DFT results

HfO2 (Pca21), Si on Hf's site, net spin 1 μB at charge +1 and 0 μB at charge 0 / HSE06 + one-dimensional multiphonon theory (remark: from an extrapolated curve; such values missed their lab check badly, and real capture can be far faster) / hole trapping cross-section at 150 K, direct multiphonon mechanism, trap charge 0 before capture 3.6e-15 cm²
InGaZnO4 (P2/m), N on O's site next to Zn on Ga's site, with its cations ordered, on the O site with 2 Ga + 2 Zn neighbours at a mean 1.99 Å, net spin 2 μB at charge +2 and 1 μB at charge +1, in a metastable form at charge +2 / HSE06 + one-dimensional multiphonon theory (remark: one charge is never the lowest (negative U); other routes probably dominate; such values missed their lab check badly, and real capture can be far faster) / hole trapping cross-section at 150 K, direct multiphonon mechanism, trap charge +1 before capture 1.7e-20 cm² / hole trapping cross-section at 450 K, direct multiphonon mechanism, trap charge +1 before capture 3.4e-19 cm² / C_p (300 K, direct multiphonon capture, defect charge q = +1 before capture) 1.1e-12 cm³/s / local Arrhenius activation energy of the cross-section for capturing a hole at charge +1, near 300 K 0.06 eV